Crystal & Symmetry & Case & Functional & Remark & ω$_{max}$(Γ) [cm⁻¹] \\
\hline
monoclinic Ba$_5$Hg & C2/m & - & PET-OMat-S (machine-learned potential) & without LO-TO splitting & 78 \\
trigonal Cd$_5$SnS$_5$Te & P3m1 & - & SevenNet-l3i5 (machine-learned potential) & without LO-TO splitting & 249 \\
monoclinic ordered In$_{0.6}$Ga$_{0.4}$P$_{0.4}$Sb$_{0.6}$ & C2 & - & PET-MAD-S 1.6 (machine-learned potential) & without LO-TO splitting & 328 \\
trigonal CdHg$_2$Te$_3$ & P$\bar{3}$m1 & - & MACE-MPA-0 (machine-learned potential) & without LO-TO splitting & 82 \\
tetragonal ordered Cs$_{0.25}$K$_{0.25}$Na$_{0.5}$CdP & I4mm & - & PET-OMAD-S (machine-learned potential) & without LO-TO splitting & 260 \\
orthorhombic tribromofluoromethane & Pnma & at a pressure of 1.5 GPa & rVV10 & without LO-TO splitting & 969 \\
trigonal MgLaNi$_2$Ga$_2$ & P$\bar{3}$m1 & - & SevenNet-l3i5 (machine-learned potential) & without LO-TO splitting & 291 \\
cubic CoAu$_7$ & Fm$\bar{3}$m & - & EAM (force field) & not the ground state; without LO-TO splitting & 139 \\